Simulation summary

compound	system	method	Y-O bond length (avg.) [angstrom]	Y-N bond length (avg.) [angstrom]	shortest intermolecular C···H distance [angstrom]	smallest intermolecular H–H separation [angstrom]	shortest intermolecular O···H distance [angstrom]
solid Y(C11H20NO2)3 (C11H20NO2 has SMILES COCCN=C(C)C=C([O-])C(C)(C)C)	molecular crystal, space group P-1, 2 formula units per primitive cell, hypothetical packing copied from the Er analogue	rev-vdW-DF2	2.283	2.475	2.71	2.24	2.59